DFT results

Compound; Symmetry; System; Functional; Remark; Result
scheelite-type yttrium orthovanadate; I41/a; Ni_V, Ni doping level: 25%; PBEsol+SOC; doubtful: the run may have ended in a false, metastable or unconverged electronic or spin state; "total magnetic moment per cell 2.973 Bohr magnetons; max. atomic spin moment m_s 1.324 Bohr magnetons; maximum magnitude of the site-projected orbital moment 0.014 Bohr magnetons"
Al1 H1 O4 Sr3; I4/mcm; neutral V_Al, supercell of 36 atoms; HSE; -; "theoretical max. energy gap near E_F 3.668 eV; theoretical E_LUMO − E_HOMO 1.561 eV; total magnetic moment per cell 3 Bohr magnetons; max. atomic spin moment m_s 0.612 Bohr magnetons"